Simulation summary

oxygen-deficient antipolar Pbca Hf0.5Zr0.5O2 with cation fractions of 3.12% Y and 3.12% Ga compensated by vacancies at 1.56% of the oxygen positions, unstressed, disorder represented by a single Hf15Zr15YGaO63 quasirandom cell
functional: r2SCAN+rVV10
effective coordination number of Ga: 4.9
mean bond length of Ga: 1.971 Å
effective coordination number of O: 3.4
mean bond length of O: 2.134 Å

rock-salt MgO, Fe(i)
functional: DD-RSH-CAM
remark: a lower state may be missing; this method missed its lab check
highest stable charge: 3 e
lowest stable charge: -1 e